Relaxed structures from a DFT study of the gas-phase protolysis Ta((CH3)3CN)(N(CH3)2)3 + HI → Ta((CH3)3CN)(N(CH3)2)2I + HN(CH3)2

They can include metastable forms and fragments. Learned potentials proposed many of the starting structures.

A free molecule (8 C, 21 H, 1 I, 3 N and 1 Ta atoms, singlet), relaxed in ωB97X-D3(BJ):
34
pbc="F F F"
Ta 0.124 1.109 -0.121
C 2.68 -1.182 1.667
H 3.337 -0.715 0.917
H 2.498 -0.446 2.465
H 3.202 -2.051 2.101
C 1.354 -1.608 1.021
C 0.426 -2.229 2.075
H -0.534 -2.517 1.62
H 0.884 -3.128 2.518
H 0.228 -1.508 2.882
C 1.614 -2.614 -0.11
H 0.667 -2.904 -0.591
H 2.272 -2.17 -0.873
H 2.099 -3.523 0.28
N 0.717 -0.436 0.469
C -2.374 0.558 1.673
H -1.803 -0.348 1.908
H -2.59 1.091 2.618
H -3.343 0.257 1.23
N -1.62 1.398 0.764
C -2.328 2.619 0.41
H -1.71 3.261 -0.241
H -3.275 2.409 -0.121
H -2.559 3.218 1.31
C 0.182 -0.226 -2.944
H 0.562 -1.071 -2.357
H -0.752 -0.541 -3.449
H 0.921 0.016 -3.731
N -0.049 0.915 -2.08
C -0.561 2.071 -2.8
H -0.678 2.938 -2.127
H -1.543 1.867 -3.266
H 0.141 2.386 -3.594
I 1.812 3.105 0.476

The products' complex (10 C, 28 H, 1 I, 4 N and 1 Ta atoms, singlet), relaxed in ωB97X-D3(BJ):
44
pbc="F F F"
Ta -0.035 0.822 -0.505
C 0.406 -3.086 -0.507
H 0.765 -4.102 -0.273
H 0.56 -2.9 -1.579
H -0.676 -3.042 -0.309
C 1.143 -2.036 0.341
C 0.895 -2.33 1.829
H 1.426 -1.609 2.469
H -0.181 -2.266 2.057
H 1.247 -3.341 2.093
C 2.649 -2.073 0.04
H 3.179 -1.312 0.634
H 3.077 -3.061 0.276
H 2.832 -1.858 -1.024
N 0.622 -0.73 0.02
C -1.007 1.418 -3.261
H -0.345 2.068 -3.866
H -1.696 0.89 -3.946
H -1.618 2.079 -2.627
N -0.246 0.479 -2.46
C 0.552 -0.4 -3.287
H -0.082 -0.991 -3.977
H 1.126 -1.095 -2.662
H 1.271 0.174 -3.904
C -2.541 2.216 -0.066
H -3.389 2.203 -0.778
H -2.921 2.614 0.897
H -1.807 2.952 -0.447
N -1.931 0.911 0.087
C -2.828 -0.101 0.591
H -2.296 -1.056 0.692
H -3.689 -0.256 -0.089
H -3.239 0.175 1.584
C 1.907 1.514 2.036
H 2.022 0.431 2.157
H 2.162 2.017 2.985
H 2.59 1.854 1.248
N 0.515 1.798 1.639
C -0.417 1.385 2.701
H -0.444 0.288 2.742
H -0.101 1.774 3.685
H -1.427 1.745 2.474
I 1.528 3.033 -1.209
H 0.441 2.803 1.502
